First-principles data

According to r2SCAN+rVV10, La3As4 (P-1, No. 2) has a volume per atom of 28.2 Å³ per atom. According to DFT-r2SCAN, CoIr (P6_3/mmc, No. 194) has a mass density of 16.13 g/cm3, a decomposition energy ΔE_d (compound minus competing phases) of 27 meV/atom, a cohesive energy of the solid of 5.90 eV/atom and a density of states at the Fermi level of 0.84 per eV per atom.